[PET-OMat-S (machine-learned potential)] NaAgCl2 (space group P3m1), Zn substituting for Ag (site 2 of 3), 1 in 9: substitution energy = 0.18 eV
[MACE-MPA-0+D3(BJ) (machine-learned potential)] Se (space group P3121), S substituting for Se, 1 in 27 (remark: doubtful: it relaxed to a cell whose proportions differ from the given one's by over 8%): substitution energy = 0.02 eV